Computed values

[DFT (LDA)] Al2Cu4Ni (R3m), substitutional Pd on the Cu site (site 1 of 4), Pd doping level: 25%: DOS within ~0.4 eV of EF = 0.456 states/eV per atom
[DFT-PBEsol] Ba2CaRuO6 (I4/m), neutral O vacancy (site 1 of 2), 30-atom cell (remark: not the ground state): DOS within ~0.4 eV of EF = 0.319 states/eV per atom, spin polarization near the Fermi level = 76.87 %, total spin magnetic moment of the cell = 7.988 Bohr magnetons, maximum atom-resolved spin moment = 1.417 Bohr magnetons
[HSE06+D3(BJ)] SnV2TaS8 (P2/m), substitutional Ga on the vanadium site (site 2 of 2), on 1 of 4 sublattice sites: DOS within ~0.4 eV of EF = 0.206 states/eV per atom, spin polarization near the Fermi level = 62.55 %, total spin magnetic moment of the cell = 4.007 Bohr magnetons, maximum atom-resolved spin moment = 1.788 Bohr magnetons
[DFT-PBEsol] Ga3RuY3Ge2 (P31m), neutral Ge antisite on the Ga site, 27 atoms/cell: DOS within ~0.4 eV of EF = 0.344 states/eV per atom
[MGGAC] beta-Mn-type Al2Mo3C, substitutional vanadium on the Mo site, on 1 of 12 sublattice sites: DOS within ~0.4 eV of EF = 0.594 states/eV per atom
[DFT-r2SCAN] CoZrC (P-62m), neutral C self-interstitial, 27 atoms/cell: DOS within ~0.4 eV of EF = 0.319 states/eV per atom, spin polarization near the Fermi level = 5.54 %, total spin magnetic moment of the cell = 8.841 Bohr magnetons, maximum atom-resolved spin moment = 1.300 Bohr magnetons
[HISS] Sn2GaIn6 (C2/m), neutral Ga antisite on the Sn site, 27 atoms/cell: DOS within ~0.4 eV of EF = 0.396 states/eV per atom
[vdW-DF-C09] NiHfSi2 (P4/nmm), substitutional Au on the Ni site, on 1 of 8 sublattice sites: DOS within ~0.4 eV of EF = 0.591 states/eV per atom
[mBEEF] ordered PtNiGe1.25Si0.75 (Cm): DOS within ~0.4 eV of EF = 0.310 states/eV per atom
[DFT (LDA)] PdLiH (P4/mmm): DOS within ~0.4 eV of EF = 0.142 states/eV per atom
[DFT-PBEsol] NbTi5C3N3 (P3m1), neutral Ti antisite on the Nb site, 48 atoms/cell: DOS within ~0.4 eV of EF = 0.333 states/eV per atom
[DFT-HSE06] MgTi2Rh3 (P4/mmm): DOS within ~0.4 eV of EF = 0.500 states/eV per atom